Crystal, Case, Functional, Remark, Shortest silicon-silicon bond from adsorbate to surface [Å]
atomic Si adsorbed on Co/Si-terminated CoSi(100) precovered with 13.7 Si per nm², surface cell area 1.17 nm², rev-vdW-DF2, the surface itself rearranges, 2.43